RPBE on rescaled rev-vdW-DF2 geometries predicts that W in place of one Co atom 3.8 Å below the Si-terminated CoSi2(111) surface (W relaxes off the site) (remark: the same calculation in rev-vdW-DF2 missed its lab check on pure metals; the thin clean slab is slightly more stable with its upper planes slid) has a formation energy of substitutional W on the Co site, referenced to solid W and ferromagnetic solid Co of 2.41 eV.

r2SCAN with semicore states gives an O atom (bonded to 4 Zn at 1.91 to 2.06 Å) in amorphous In-Zn-O with In:Zn = 1:5 (defect-free, quenched sample 2) (remark: such values missed their lab check; a learned potential made the glass) an electric quadrupole coupling constant C_Q of the O-17 nucleus of -2.00 MHz.

DFT-r2SCAN gives a Ga atom (bonded to 5 O; 3.99 Å from the defect) at interstitial H (charge -1; as H on metal; nearest metals Zn at 1.6 Å, In at 2.0 Å, In at 3.3 Å, Ga at 3.4 Å and In at 3.6 Å) in amorphous In-Ga-Zn oxide (In:Ga:Zn = 2:2:1) (remark: not checked against measurements; a learned potential made the glass; usually not the lowest form at this charge; includes a lasting rearrangement of the glass; without the cell's charged background, about 0.2 eV higher per unit of positive charge; with the core hole its sign may differ) an initial-state Ga 1s core-level binding energy shift relative to the Ga average in the defect-free film of -0.19 eV and an initial-state gallium 1s core-electron binding energy minus that of the same atom without the defect of 0.02 eV.

PBEsol ΔSCF on r2SCAN+rVV10 geometries predicts that a surface O atom (bonded to H and Si, and to In of the adsorbate; level with the adsorbate-free surface's top heavy atom) beside the adsorbed product of the step O-InMe2* + O3 → O-InMe(OOOMe)* (earlier: InMe3 binds at O-H and loses Me as CH4) on α-cristobalite SiO₂(101) slab with single (Q3) silanols at a coverage of 4.9 nm⁻² (coverage 0.61 per nm²) (remark: its lab check passed, but had no case like this; the product may have lower forms) has an O 1s core ionization energy (relative to the vacuum level of the surface with no adsorbate, calibrated using one experimental peak) of 539.30 eV and an EB(O 1s) − EB(substrate O 1s) of 1.36 eV.

PBEsol on r2SCAN+rVV10 geometries predicts that perovskite SrTiO₃:Mg,La (1 Mg_Ti + 2 La_Sr per 8 f.u.) (lowest arrangement found, stress-free, space group P1, pseudocubic axes a ≤ b ≤ c) (remark: not checked against measurements) has a ⟨Z*aa⟩ of O of -3.02 e, an average Born effective charge of O along the b axis of -3.00 e and a mean Born effective charge Z*cc of O of -3.03 e.

transition-state theory on HSE06-D3(BJ)//r2SCAN+rVV10 gives bis(ethylcyclopentadienyl)ruthenium adsorbed on a full inhibitor layer of (dimethylamino)trimethylsilane (bound by SiMe3(NMe2) + H* → SiC3H9* + C2H7N; 3.4 per nm²) on amorphous InGaZnO4 with 6.9 OH per nm² (1.16 nm² cell, gas at 10 Pa) (remark: not checked against measurements; crowded by its periodic images; one patch of a glass that a learned potential made; the slab has a lower form; with estimated vibrations) a log10 of the equilibrium site occupancy (fraction of sites) by the intact molecule at 250 °C, neglecting reactions of -7.8.

r2SCAN+rVV10 gives monoclinic (P21/c) HfO2 with Al on 12.5% of the cation sites and compensating vacancies on 3.12% of the O sites (clamped to the polar phase's (001) plane at -2% biaxial strain, in its own lowest orientation, one quasi-random Hf28Al4O62 cell) an average Bader charge of Al of 2.60 e, an average Bader charge of Hf of 2.70 e and an average Bader charge of O of -1.39 e.

r2SCAN+rVV10 predicts that Pca21-phase Hf₀.₅Zr₀.₅O₂ with aluminum on 6.25% of its cation sites, 1.56% of its O sites vacant to compensate and a further 1.56% vacant without compensation (stress-free, one quasi-random Hf15Zr15Al2O62 cell, single domain, axis 1 the long one and 3 along the polarization as counted from fluorite) (remark: not checked against measurements) has a piezoelectric stress coefficient e33 of -1.56 C/m2, a piezoelectric stress coefficient e31 of -1.85 C/m2, a piezoelectric stress coefficient e32 of -1.49 C/m2, a piezoelectric stress coefficient e15 of -0.44 C/m2 and a piezoelectric stress coefficient e24 of 0.84 C/m2.

r2SCAN-D4//ωB97X-D3(BJ) gives gaseous Co(acac) (name: (acetylacetonato)cobalt) (remark: not checked against measurements) an ionisation energy (vertical) of 6.80 eV, an adiabatic ionisation energy of 6.61 eV, a vertical EA of 0.60 eV and an EA_ad of 0.59 eV.

PBEsol on HSE06 geometries gives N on O's site next to interstitial F in monoclinic HfO2 in P21/c (charge -1, spin 1/2, on the O site with 3 Hf at a mean 2.08 Å, about C1 symmetry, nucleus: Hf with 6 O at 2.04 to 2.27 Å and 1 N at 2.15 Å, 2.15 Å from the atom with the most spin) (remark: this charge is never the stable one; the isotropic part lacks core polarization) an isotropic hyperfine coupling constant of ¹⁷⁷Hf of -16.1 MHz and a ¹⁷⁷Hf anisotropic hyperfine parameter b (A∥ = a + 2b) of -0.44 MHz.

DFT-r2SCAN gives an O atom (bonded to 1 Ga and 2 Zn; 3.33 Å from the defect) at an O vacancy (charge +2; the missing O was bonded to 3 Ga; nearest metals Ga at 1.7 Å, Ga at 1.9 Å, Zn at 3.1 Å, Zn at 3.3 Å and Ga at 3.4 Å) in amorphous oxide with a metal composition of In:Ga:Zn = 1:3:2 (remark: not checked against measurements; a learned potential made the glass; includes a lasting rearrangement of the glass; without the cell's charged background, about 0.2 eV higher per unit of positive charge; with the core hole its sign may differ) an initial-state O 1s core-level binding energy shift relative to the O average in the defect-free film of -0.14 eV and an initial-state oxygen 1s core-electron binding energy minus that of the same atom without the defect of -0.15 eV.

rev-vdW-DF2 gives cyclo[CH2CH2CH2CH2CH2] adsorbed on Ru(10-15) a ΔZPE_ads of -0.05 eV, a net adsorbate charge (Bader partitioning of the electron density) of 0.01 e, an adsorption-induced work function shift Δφ for a surface area of 1.35 nm² per adsorbate of -0.62 eV and a maximum harmonic vibrational wavenumber of the adsorbate of 3000 cm^-1.

RPBE predicts that an ordered alloy with carbon at a site fraction x = 1/8 on the arsenic sublattice of GaAs in F4̄3m (neutral Ga8As7C cell of symmetry F-43m, in tension along [111], other stresses relaxed) has a true tensile stress σ at ε = 1% of 1.01 GPa, a true tensile stress σ at ε = 2.5% of 2.48 GPa, a true tensile stress σ at ε = 5% of 4.74 GPa, a true tensile stress σ at ε = 7.5% of 6.71 GPa, a true tensile stress σ at ε = 10% of 8.24 GPa and a true tensile stress σ at ε = 12.5% of 8.68 GPa.

RPBE-D3//r2SCAN+rVV10 predicts that PH₃ on AlN(0001) where each top Al atom carries either NH₂ (three in four) or NH₃ (one in four) (coverage 1.00 per nm², intact) (remark: not checked against measurements; the slab has an unscreened polarization field) has an adsorbate binding energy Eb (more negative = stronger binding) of -0.22 eV.

PBEsol + Boltzmann transport predicts that Al-terminated C2/m CuAl(001) under a thin melt-quenched Al2O3 layer (layer of 51 atoms per nm², mean of 2 samples, cut with its top layer 0.22 Å above the next (Al) layer, termination variant 1, 146 Å² surface cell, cell with β = 125°) (remark: the same calculation in r2SCAN missed its lab check on pure metals; a learned potential made the layer; the bare face reconstructs in this cell) has a complement of the specularity parameter, 1 - p (0 for specular scattering) of 0.775, a (ρ_film − ρ0)·t/2 for a thick film with two identical surfaces, averaged over current directions of 17.97 μΩ cm nm, an excess resistivity × film thickness per surface, thick-film limit, for current flow along [010] of 14.02 μΩ cm nm and an excess resistivity × film thickness per surface, thick-film limit, for current flow along [100] of 21.90 μΩ cm nm.

DLPNO-CCSD(T)/CBS//B3LYP-D4 plus ωB97M-V/SMD solvation gives the aqueous reaction HCl + Y(OH)2(OYCl2(H2O))(H2O) → YCl3(H2O) + Y(OH)3(H2O) (undissociated molecules at 1 mol/L in pure water, no explicit solvent) (remark: checked against only a few measurements) a reaction free energy at 25 °C of -22.5 kJ mol⁻¹.

HSE06 on r2SCAN geometries gives an In atom (bonded to 5 O; 3.99 Å from the defect) at interstitial H (charge +1; as a hydroxyl; nearest metals In at 2.5 Å, In at 2.5 Å, In at 2.7 Å, In at 2.8 Å and In at 2.9 Å) in amorphous In2O3 (remark: such values missed their lab check, which had only other elements; a learned potential made the glass) a ¹¹⁵In quadrupolar coupling constant C_Q of -115 MHz.

PW6B95-D3(BJ)//ωB97X-D3(BJ) gives the gas-phase reaction Hf(CH3)2Cp2 + cyclo[NHSiH2NHSiH2] → Hf(NHSiH2NHSiH2CH3)(CH3)Cp2 (second reactant: a molecular model of a silazane ring of two Si; surface modeled: silicon nitride) (remark: not checked against measurements; a structure keeps a stray imaginary mode) a ΔH‡ (298 K, singlet path, vs. separated reactants) of 33.5 kJ mol⁻¹.

PW6B95-D3(BJ)//ωB97X-D3(BJ) predicts that the gas-phase oxygen transfer Ir(MeCp) + N2O → IrO(MeCp) + N2 (remark: the same calculation in ωB97M-V missed its lab check on activation energies; strong spin-orbit coupling is left out) has an enthalpic barrier at 298 K from infinitely separated reactants along the triplet reaction path of -122.9 kJ mol⁻¹.

DFT-HSE06 predicts that a Zr-for-Cd substitution (Zr_Cd) in wurtzite CdS in P6₃mc (with the pure elements as reservoirs) (remark: a hybrid suits this metal reservoir poorly; not checked against measurements) has a formation energy with the Fermi level at midgap of -2.05 eV, a defect charge state q (EF at midgap) of 2 e, a formation energy E_f of the defect with charge +2 for a Fermi level at the top of the valence band of -4.28 eV and a formation energy E_f of the defect with charge +1 for a Fermi level at the top of the valence band of -2.41 eV.

HSE06 ΔSCF on r2SCAN+rVV10 geometries gives an O atom (in OH; bonded to H, and to Si of the surface; accepting an H bond from O) of reacted H2O2 (split into 2 × OH (on Si)) on Si(100)-(2×1), with one OH and one H on each dimer, and every OH on the same side of the row (coverage 0.85 per nm²) (remark: not checked against measurements; other products may be lower) an O 1s XPS chemical shift vs. O bonded to both H and O in the free H₂O₂ molecule of -3.69 eV.

r2SCAN+rVV10//rev-vdW-DF2 predicts that the reaction Al(CH3)2(Cp)* → Al(CH3)(Cp)* + CH3* on Al-terminated γ-TiAl(110) (remark: this method puts whole depositions too far uphill; the slab's lower magnetic state isn't used) has a reaction energy with each species adsorbed separately of -0.01 eV.

rev-vdW-DF2 gives the (112) surface of MoSi2 in I4/mmm (outer planes as cut: Si/Si/Mo/Si at depths of 0.0/0.7/1.3/2.0 Å, axes: 3.2 × 3.2 × 7.9 Å) (remark: not checked against measurements) a surface energy (at mid-range chemical potentials) of 2.24 J/m^2, a surface energy (Si-poor limit) of 2.45 J/m^2 and a surface energy (Si-rich limit) of 2.04 J/m^2.

DFT-r2SCAN predicts that an O atom (bonded to 1 Ga and 2 Zn at 1.80 to 1.99 Å) in amorphous oxide with a metal composition of In:Ga:Zn = 1:4:1 (defect-free, quenched sample 2) (remark: such values missed their lab check; a learned potential made the glass) has an electric quadrupole coupling constant C_Q of the O-17 nucleus of 3.65 MHz and a quadrupolar asymmetry parameter ηQ of 0.19.

ωB97M-V//ωB97X-D3(BJ) predicts that the gas-phase dissociation W(tBu)Cl5⁻ → W(tBu)Cl4⁻ + Cl (remark: not checked against measurements; far from the other functionals) has a reaction energy for dissociation at 0 K of 2.56 eV.

DFT-r2SCAN gives a substitutional H on an O site in amorphous indium zinc oxide (In/Zn = 5/1) (charge +1, with H bonded to In at 1.89 Å, In at 2.12 Å, and 2.73 Å from the nearest O) (remark: a learned potential made the glass; this method's wavenumbers just missed their lab check) a frequency of the highest harmonic H mode of 1258 cm^-1 and a Bader charge on H of -0.47 e.

PBE0-D3(BJ)//ωB97X-D3(BJ) predicts that the gas-phase dissociation CH2(SiMe3)2 → (CH3)3SiCH2Si(CH2)(CH3)2 + H (parent molecule: bis(trimethylsilyl)methane) (remark: not checked against measurements) has a bond cleavage energy at 0 K of 4.16 eV.

DFT-HSE06 predicts that Li in an interstitial position (Liᵢ) in 2H-WSe₂ (with the pure elements as reservoirs) (remark: a lower state may be missing; not checked against measurements) has a formation energy with the Fermi level at midgap of -0.49 eV, a defect charge state q (EF at midgap) of 1 e and a formation energy E_f of the defect with charge +1 for a Fermi level at the top of the valence band of -1.25 eV.

PBE0-D3(BJ) predicts that the gas-phase reaction HfCl3(NEt2) → HfCl3 + NEt2 has a Hf-N bond distance to the departing ligand in the reactant complex of 1.965 angstrom, a total Mayer-Wiberg bond order to the leaving ligand of 1.12, a relaxed force constant of the cleaved bond, before cleavage of 387 N/m, a q_Bader(leaving ligand) in the reactant of -0.46 e and an electronic dissociation energy with fragments kept at their geometries in the reactant of 440 kJ mol⁻¹.

PBE0-D3(BJ) gives the gas-phase reaction GeCl2(PMe3) → GeCl2 + PMe3 (remark: not checked against measurements) a DH_298 (bond dissociation enthalpy) of 119.7 kJ mol⁻¹ and a reaction entropy at 298 K and 1 bar of 156 J/(mol K).

DFT-r2SCAN gives a Zn atom (bonded to 4 O; 3.47 Å from the defect) at an O vacancy holding one H (charge +1; as H on metal; the missing O was bonded to 2 In and 1 Zn; nearest metals Zn at 1.8 Å, In at 2.0 Å, In at 2.3 Å, In at 3.3 Å and Zn at 3.5 Å) in amorphous oxide with a metal composition of In:Ga:Zn = 2:1:3 (remark: such values missed their lab check; a learned potential made the glass) a zinc-67 quadrupolar coupling C_Q of -15.2 MHz and a quadrupolar asymmetry parameter ηQ of 0.64.

scalar-relativistic ωB97M-V gives an isolated neutral Fe–Lu atom pair (lowest electronic state found, classical scattering by the repulsive part of the potential, by centre-of-mass energy) (remark: not checked against measurements) an elastic momentum-transfer cross section Qm at 100 eV of 3.79 Å², an elastic momentum-transfer cross section Qm at 300 eV of 2.51 Å², an elastic momentum-transfer cross section Qm at 1000 eV of 1.49 Å² and an elastic momentum-transfer cross section Qm at 3000 eV of 0.828 Å².